First-principles data

gas-phase reaction GaH2(NEtMe) → GaH(NEtMe) + H / ωB97M(2)//PBE0-D3(BJ) (remark: not checked against measurements) / bond dissociation energy at 298 K (as an enthalpy): 344.4 kJ/mol
gas-phase reaction Pb(NMe2)4 → Pb(NMe2)3 + NMe2 / PBE0-D3(BJ) (remark: not checked against measurements) / bond dissociation energy at 298 K (as an enthalpy): 72.3 kJ/mol / reaction entropy at a temperature of 298 K and a pressure of 1 bar: 207 J/(mol K)
the gas-phase reaction AlEt3(SMe2) → AlEt3 + Me2S / CCSD(T)//PBE0-D3(BJ) / bond dissociation energy at 298 K (as an enthalpy): 74.8 kJ/mol
gas-phase reaction Sn(iBu)4 → Sn(iBu)3 + iBu / ωB97M-V//PBE0-D3(BJ) / bond dissociation energy at 298 K (as an enthalpy): 285.5 kJ/mol / reaction free energy at 298 K and 1 bar: 222 kJ/mol / reaction free energy at 500 K and 1 bar: 177 kJ/mol / reaction free energy at 700 K and 1 bar: 131 kJ/mol
the gas-phase reaction Ti(C5Me5)(NH2)3 → Ti(C5Me5)(NH2)2 + NH2 / PBE0-D3(BJ) (remark: not checked against measurements) / bond dissociation energy at 298 K (as an enthalpy): 311.1 kJ/mol / reaction entropy at a temperature of 298 K and a pressure of 1 bar: 171 J/(mol K)
gas-phase reaction AlMe2Et → AlMe2 + Et / PBE0-D3(BJ) (remark: not checked against measurements) / bond dissociation energy at 298 K (as an enthalpy): 304.3 kJ/mol / reaction entropy at a temperature of 298 K and a pressure of 1 bar: 162 J/(mol K)
gas-phase reaction SI → S + I / PBE0-D3(BJ) (remark: not checked against measurements; spin-orbit coupling is treated only roughly) / bond dissociation energy at 298 K (as an enthalpy): 228.6 kJ/mol / reaction entropy at a temperature of 298 K and a pressure of 1 bar: 97 J/(mol K)
gas-phase reaction Fe(dmamp)2 → Fe(dmamp) + dmamp, dmamp: 1-dimethylamino-2-methyl-2-propoxo / PBE0-D3(BJ) (remark: not checked against measurements; the functionals disagree widely; a ground state's spin is unsure) / bond dissociation energy at 298 K (as an enthalpy): 434.0 kJ/mol / reaction entropy at a temperature of 298 K and a pressure of 1 bar: 224 J/(mol K)
the gas-phase reaction Ta(NEt)H3 → Ta(NEt)H2 + H / ωB97M(2)//PBE0-D3(BJ) (remark: not checked against measurements) / bond dissociation energy at 298 K (as an enthalpy): 337.7 kJ/mol
the gas-phase reaction TiF4(CO) → TiF4 + CO / r2SCAN-D4//PBE0-D3(BJ) (remark: not checked against measurements) / bond dissociation energy at 298 K (as an enthalpy): 12.8 kJ/mol
the gas-phase reaction Te(NMe2)2 → Te(NMe2) + NMe2 / ωB97M-V//PBE0-D3(BJ) (remark: not checked against measurements) / bond dissociation energy at 298 K (as an enthalpy): 173.5 kJ/mol / reaction free energy at 298 K and 1 bar: 115 kJ/mol / reaction free energy at 500 K and 1 bar: 75 kJ/mol / reaction free energy at 700 K and 1 bar: 36 kJ/mol
the gas-phase reaction Zr(NiPr2)4 → Zr(NiPr2)3 + NiPr2 / r2SCAN-D4//PBE0-D3(BJ) (remark: not checked against measurements; the functionals disagree widely) / bond dissociation energy at 298 K (as an enthalpy): 296.8 kJ/mol